Si: the Si(001) surface with 2 As, 1 P and 1 H added, structure 864e29; PBEsol; ΔE vs. initial structure: -2.45 eV